SnC in Imm2 was studied in LDA, where its lowest optical phonon at the zone centre (negative if imaginary) equals 105.4 cm⁻¹.

monoclinic As2 Nb1 in C2/m, no. 12 (biaxially strained by -1.5% in the (100) plane) was studied in N12, where its lowest optical phonon at the zone centre (negative if imaginary) equals 133.8 cm⁻¹.